Calculated properties

Calculations on KAlS2 [C2, no. 5] with DFT-PBEsol (remark: doubtful) yield a hole conductivity effective mass (directional harmonic mean) of 2.401 m_0.
Calculations on HfPdCuSn2 [I-4m2, no. 119] with vdW-DF-cx yield an E_form of -0.08 eV per atom.
Calculations on CaTaNO2 [P4mm, no. 99] with SevenNet-0+D3(BJ) (machine-learned potential) (remark: doubtful: it relaxed to a cell whose proportions differ from the given one's by over 8%) yield a min. optical phonon freq. at Γ (imag. as negative) of 80.43 cm⁻¹.
With WC, we obtain for CuIn2PSe2 [I-4m2] a min. optical phonon freq. at Γ (imag. as negative) of 44.53 cm⁻¹.